First-principles data

With PBEsol+U, we obtain for Mn3HgTe4 (P1, #1) a calculated energy gap of 1.13 eV.